{"compound": "the reaction Ir(Me-amd)(CO)2* → Ir(CH3NC(CH3)NCH2)(CO)2* + H* on Ir(111) precovered with 5.6 NH per nm²", "system": "1.61 nm² cell, Me-amd: N,N'-dimethylacetamidinate", "method": "RPBE//rev-vdW-DF2", "remark": "the layer has a lower arrangement that the search missed; the layer rearranges into a higher form than its reference, and a lower one may exist; the search may have missed a lower arrangement of the layer", "energy of the transition state relative to the gas-phase reactant [eV]": 1.54, "energy of the transition state less that on the clean surface, both relative to the gas [eV]": 1.73}
{"compound": "F-terminated m-ZrO2(-111) (18.0 F nm⁻²)", "system": "reaction Zr(OCH3)3* + F* → Zr vacancy + ZrF(OCH3)3(g) at a top Zr atom (originally bonded to 6 F; already out on the surface, 6.4 Å from its lattice site), in a rebuilt form of the surface, 1.33 nm² cell", "method": "HSE06-D3(BJ)//r2SCAN+rVV10", "remark": "not checked against measurements; includes a rearrangement of the surface; the surface has many rebuilt forms, and lower ones may exist; the surface is metastable, as it has a lower form", "desorption energy of the etch product [eV]": 3.23}
{"compound": "amorphous In-Zn oxide (In:Zn = 1:5)", "system": "O atom (bonded to 3 In and 1 Zn; 3.60 Å from the defect) at an O vacancy holding one H (charge -1; as H on metal; the missing O was bonded to 1 In and 3 Zn; nearest metals Zn at 1.6 Å, Zn at 1.9 Å, In at 2.1 Å, Zn at 2.5 Å and Zn at 3.1 Å)", "method": "DFT-r2SCAN", "remark": "not checked against measurements; a learned potential made the glass; it may ionize in a larger cell; metals trap two of the electrons, and in HSE06 such forms are almost never as stable as charge +1; without the cell's charged background, about 0.2 eV higher per unit of positive charge; with the core hole its sign may differ", "initial-state O 1s binding-energy shift (relative to its element's mean in the defect-free film) [eV]": -0.38, "initial-state O 1s binding-energy shift (relative to the same atom without the defect) [eV]": -0.38}
{"compound": "missing O atom near the interface of amorphous Al2O3 with amorphous SiO2", "system": "0.9 Å into the amorphous SiO2 from interface 1, total charge 0, reaction: Si-Si + H2O → Si-OH + H-Si", "method": "DFT-r2SCAN", "remark": "one path at one site in one model; an end point may not be fully relaxed; the path dips below its end; the products have a lower arrangement; not checked against measurements", "reaction energy (final less initial state) [eV]": 0.70}
{"compound": "monoclinic hafnium oxide", "space_group": "P2_1/c", "system": "magnesium–titanium complex (Mg_Hf–Ti_Hf), net spin 1 μB at charge -1 and 0 μB at charge -2", "method": "DD-r2SCAN", "remark": "one charge is never the lowest (negative U); from an extrapolated curve; such values missed their lab check", "relaxation energy (charge -1, from the geometry of charge -2) [eV]": 1.33, "Huang Rhys factor (charge -1, from the geometry of charge -2)": 39}
{"compound": "indium zinc oxide (amorphous, 1 In per 1 Zn)", "system": "In atom (bonded to 4 O; to 5 O without the defect; 3.81 Å from the defect) at an O vacancy (charge +2; the missing O was bonded to 3 In and 1 Zn; nearest metals In at 2.0 Å, Zn at 2.2 Å, In at 2.4 Å, In at 2.5 Å and In at 3.5 Å)", "method": "LAK on r2SCAN geometries", "remark": "such values missed their lab check, which had only other elements; a learned potential made the glass", "quadrupole coupling C_Q of ¹¹⁵In [MHz]": -323}
{"compound": "4H-SiC", "space_group": "P63mc", "system": "As on Si's site next to Ti on Si's site, 4H polytype, charge 0, spin 1/2, on the hexagonal site of Si and the quasi-cubic site of Si, about Cs symmetry, nucleus: Si with 4 C at 1.83 to 1.90 Å, 3.11 Å from the atom with the most spin, mean of 2 alike", "method": "DD-PBE0 on HSE06 geometries", "net spin on the atom (in its Voronoi cell) [electrons]": 0.007}
{"compound": "atomic H on Mo(321) pre-covered by ethylbenzene at 1.8 molecules/nm²", "system": "1.67 nm² cell, PhEt: ethylbenzene", "method": "optB88-vdW//rev-vdW-DF2", "remark": "the same calculation in rev-vdW-DF2 missed its lab check on clean surfaces", "formation energy (against H2(g)) [eV]": -0.74}